Computed values

| formula | case | functional | remark | result |
|---|---|---|---|---|
| an isolated pair of neutral In and Sn atoms | lowest electronic state found, head-on collision, by centre-of-mass energy | scalar-relativistic MP2 | not checked against measurements; less sure, as one determinant describes the pair poorly | distance of closest approach at 300 eV 0.988 Å |
| an isolated pair of neutral B and Au atoms | lowest electronic state found, head-on collision, by centre-of-mass energy | scalar-relativistic PBE0 | not checked against measurements | distance of closest approach at 1 eV 1.435 Å; distance of closest approach at 3 eV 1.374 Å; distance of closest approach at 10 eV 1.241 Å; distance of closest approach at 30 eV 1.062 Å; distance of closest approach at 100 eV 0.838 Å; distance of closest approach at 300 eV 0.634 Å |
| Be–Pb pair (neutral atoms, isolated) | lowest state found, head-on (180° c.m. scattering), c.m. energies | scalar-relativistic ωB97M-V | not checked against measurements | distance of closest approach at 300 eV 0.622 Å; distance of closest approach at 1000 eV 0.4065 Å; distance of closest approach at 3000 eV 0.2598 Å |
| H–Ba pair (neutral atoms, isolated) | lowest state found, head-on (180° c.m. scattering), c.m. energies | scalar-relativistic MP2 | not checked against measurements | distance of closest approach at 3000 eV 0.115 Å |
| B–Sb pair (neutral atoms, isolated) | lowest state found, head-on (180° c.m. scattering), c.m. energies | scalar-relativistic LDA | not checked against measurements | distance of closest approach at 1 eV 1.512 Å; distance of closest approach at 3 eV 1.446 Å; distance of closest approach at 10 eV 1.300 Å; distance of closest approach at 30 eV 1.092 Å; distance of closest approach at 100 eV 0.828 Å; distance of closest approach at 300 eV 0.613 Å |
| Ne–Sn pair (neutral atoms, isolated) | lowest state found, head-on (180° c.m. scattering), c.m. energies | scalar-relativistic CCSD(T) | not checked against measurements | distance of closest approach at 1000 eV 0.4983 Å; distance of closest approach at 3000 eV 0.3285 Å |
| Li–B pair (neutral atoms, isolated) | lowest state found, head-on (180° c.m. scattering), c.m. energies | scalar-relativistic ωB97M-V | not checked against measurements | distance of closest approach at 1000 eV 0.121 Å; distance of closest approach at 3000 eV 0.0539 Å |
| Nb–Tc pair (neutral atoms, isolated) | lowest state found, head-on (180° c.m. scattering), c.m. energies | scalar-relativistic MP2 | not checked against measurements; less sure, as one determinant describes the pair poorly; far from CCSD(T), as second order isn't enough | distance of closest approach at 1 eV 1.514 Å; distance of closest approach at 3 eV 1.489 Å; distance of closest approach at 10 eV 1.419 Å |
| La–Bi pair (neutral atoms, isolated) | lowest state found, head-on (180° c.m. scattering), c.m. energies | scalar-relativistic Hartree-Fock | not checked against measurements | distance of closest approach at 300 eV 1.074 Å; distance of closest approach at 1000 eV 0.800 Å; distance of closest approach at 3000 eV 0.586 Å |
| an isolated pair of neutral S and Mn atoms | lowest electronic state found, head-on collision, by centre-of-mass energy | scalar-relativistic MP2 | not checked against measurements | distance of closest approach at 1 eV 1.614 Å; distance of closest approach at 3 eV 1.536 Å; distance of closest approach at 10 eV 1.363 Å; distance of closest approach at 30 eV 1.148 Å; distance of closest approach at 100 eV 0.893 Å; distance of closest approach at 300 eV 0.690 Å |
| an isolated pair of neutral Zn and Cs atoms | lowest electronic state found, head-on collision, by centre-of-mass energy | scalar-relativistic r²SCAN | not checked against measurements | distance of closest approach at 1000 eV 0.650 Å; distance of closest approach at 3000 eV 0.4626 Å |
| Li–Br pair (neutral atoms, isolated) | lowest state found, head-on (180° c.m. scattering), c.m. energies | scalar-relativistic CCSD(T) | not checked against measurements | distance of closest approach at 1000 eV 0.2847 Å |
| Zn–Pd pair (neutral atoms, isolated) | lowest state found, head-on (180° c.m. scattering), c.m. energies | scalar-relativistic Hartree-Fock | not checked against measurements | distance of closest approach at 1 eV 1.991 Å; distance of closest approach at 3 eV 1.822 Å; distance of closest approach at 10 eV 1.592 Å; distance of closest approach at 30 eV 1.361 Å; distance of closest approach at 100 eV 1.090 Å; distance of closest approach at 300 eV 0.845 Å |
| Al–Cr pair (neutral atoms, isolated) | lowest state found, head-on (180° c.m. scattering), c.m. energies | scalar-relativistic Hartree-Fock | not checked against measurements | distance of closest approach at 1 eV 2.139 Å; distance of closest approach at 3 eV 1.875 Å; distance of closest approach at 10 eV 1.512 Å; distance of closest approach at 30 eV 1.203 Å; distance of closest approach at 100 eV 0.917 Å; distance of closest approach at 300 eV 0.661 Å |
| pair of neutral Cu atoms in vacuum | lowest state found, head-on (180° c.m. scattering), c.m. energies | scalar-relativistic r²SCAN | not checked against measurements | distance of closest approach at 1000 eV 0.537 Å; distance of closest approach at 3000 eV 0.3831 Å |
| an isolated pair of neutral Sr and In atoms | lowest electronic state found, head-on collision, by centre-of-mass energy | scalar-relativistic CCSD(T) | not checked against measurements | distance of closest approach at 1 eV 2.565 Å; distance of closest approach at 3 eV 2.256 Å; distance of closest approach at 10 eV 1.882 Å; distance of closest approach at 30 eV 1.543 Å; distance of closest approach at 100 eV 1.201 Å; distance of closest approach at 300 eV 0.934 Å |
| Ba–W pair (neutral atoms, isolated) | lowest state found, head-on (180° c.m. scattering), c.m. energies | scalar-relativistic MP2 | not checked against measurements; lacks spin-orbit coupling, which matters here; less sure, as one determinant describes the pair poorly | distance of closest approach at 1 eV 2.130 Å; distance of closest approach at 3 eV 1.949 Å |
| Y–Os pair (neutral atoms, isolated) | lowest state found, head-on (180° c.m. scattering), c.m. energies | scalar-relativistic ωB97M-V | not checked against measurements; lacks spin-orbit coupling, which matters here | distance of closest approach at 1 eV 1.753 Å; distance of closest approach at 3 eV 1.688 Å; distance of closest approach at 10 eV 1.557 Å; distance of closest approach at 30 eV 1.389 Å; distance of closest approach at 100 eV 1.162 Å |
| Pd–Xe pair (neutral atoms, isolated) | lowest state found, head-on (180° c.m. scattering), c.m. energies | scalar-relativistic LDA | not checked against measurements | distance of closest approach at 1000 eV 0.722 Å; distance of closest approach at 3000 eV 0.522 Å |
| Se–Hf pair (neutral atoms, isolated) | lowest state found, head-on (180° c.m. scattering), c.m. energies | scalar-relativistic r²SCAN | not checked against measurements; lacks spin-orbit coupling, which matters here | distance of closest approach at 1 eV 1.777 Å; distance of closest approach at 3 eV 1.726 Å; distance of closest approach at 10 eV 1.603 Å; distance of closest approach at 30 eV 1.414 Å; distance of closest approach at 100 eV 1.143 Å; distance of closest approach at 300 eV 0.903 Å |
| H–Pd pair (neutral atoms, isolated) | lowest state found, head-on (180° c.m. scattering), c.m. energies | scalar-relativistic r²SCAN | not checked against measurements | distance of closest approach at 1000 eV 0.1922 Å; distance of closest approach at 3000 eV 0.1032 Å |
| Be–Nb pair (neutral atoms, isolated) | lowest state found, head-on (180° c.m. scattering), c.m. energies | scalar-relativistic PBE0 | not checked against measurements | distance of closest approach at 1 eV 1.739 Å; distance of closest approach at 3 eV 1.565 Å; distance of closest approach at 10 eV 1.265 Å; distance of closest approach at 30 eV 1.017 Å; distance of closest approach at 100 eV 0.765 Å; distance of closest approach at 300 eV 0.543 Å |
| Nb–Cs pair (neutral atoms, isolated) | lowest state found, head-on (180° c.m. scattering), c.m. energies | scalar-relativistic CCSD(T) | not checked against measurements; less sure, as one determinant describes the pair poorly | distance of closest approach at 1 eV 2.308 Å; distance of closest approach at 3 eV 2.110 Å; distance of closest approach at 10 eV 1.847 Å |
| Sn–Xe pair (neutral atoms, isolated) | lowest state found, head-on (180° c.m. scattering), c.m. energies | scalar-relativistic MP2 | not checked against measurements | distance of closest approach at 1 eV 2.547 Å; distance of closest approach at 3 eV 2.279 Å; distance of closest approach at 10 eV 1.947 Å; distance of closest approach at 30 eV 1.630 Å; distance of closest approach at 100 eV 1.287 Å; distance of closest approach at 300 eV 1.014 Å |
| an isolated pair of neutral K and Cr atoms | lowest electronic state found, head-on collision, by centre-of-mass energy | scalar-relativistic CCSD(T) | not checked against measurements; less sure, as one determinant describes the pair poorly | distance of closest approach at 1 eV 2.134 Å; distance of closest approach at 3 eV 1.863 Å |
| F–Br pair (neutral atoms, isolated) | lowest state found, head-on (180° c.m. scattering), c.m. energies | scalar-relativistic LDA | not checked against measurements | distance of closest approach at 1 eV 1.346 Å; distance of closest approach at 3 eV 1.298 Å; distance of closest approach at 10 eV 1.190 Å; distance of closest approach at 30 eV 1.040 Å; distance of closest approach at 100 eV 0.841 Å; distance of closest approach at 300 eV 0.641 Å |
| an isolated pair of neutral O and Hf atoms | lowest electronic state found, head-on collision, by centre-of-mass energy | scalar-relativistic r²SCAN | not checked against measurements | distance of closest approach at 300 eV 0.671 Å; distance of closest approach at 1000 eV 0.4732 Å; distance of closest approach at 3000 eV 0.3219 Å |
| Sr–Ag pair (neutral atoms, isolated) | lowest state found, head-on (180° c.m. scattering), c.m. energies | scalar-relativistic MP2 | not checked against measurements | distance of closest approach at 1000 eV 0.678 Å; distance of closest approach at 3000 eV 0.4777 Å |
| He–Sc pair (neutral atoms, isolated) | lowest state found, head-on (180° c.m. scattering), c.m. energies | scalar-relativistic PBE0 | not checked against measurements | distance of closest approach at 1000 eV 0.2063 Å; distance of closest approach at 3000 eV 0.1055 Å |
| Ne–Hf pair (neutral atoms, isolated) | lowest state found, head-on (180° c.m. scattering), c.m. energies | scalar-relativistic PBE0 | not checked against measurements; lacks spin-orbit coupling, which matters here | distance of closest approach at 1 eV 2.090 Å; distance of closest approach at 3 eV 1.764 Å; distance of closest approach at 10 eV 1.466 Å; distance of closest approach at 30 eV 1.213 Å; distance of closest approach at 100 eV 0.937 Å; distance of closest approach at 300 eV 0.713 Å |
| I–Ba pair (neutral atoms, isolated) | lowest state found, head-on (180° c.m. scattering), c.m. energies | scalar-relativistic PBE0 | not checked against measurements | distance of closest approach at 1000 eV 0.752 Å; distance of closest approach at 3000 eV 0.538 Å |
| Cl–Se pair (neutral atoms, isolated) | lowest state found, head-on (180° c.m. scattering), c.m. energies | scalar-relativistic LDA | not checked against measurements | distance of closest approach at 1000 eV 0.520 Å; distance of closest approach at 3000 eV 0.3457 Å |